crystal & symmetry & system & method & remark & ΔE$_{rel}$ at q = +3, initial geometry q = +2 [eV] & ΔE$_{rel}$ at q = +2, initial geometry q = +3 [eV] \\
\hline
monoclinic HfO2 & P21/c & P on O's site, on the O site with 3 Hf neighbours at a mean 2.08 Å, net spin 0 μB at charge +3 and 1 μB at charge +2, in a metastable form at charge +3 & hybrid DFT (HSE06) & it has rearranged away from the named sites; one charge is never the lowest (negative U); such values missed their lab check & 2.12 & 1.45 \\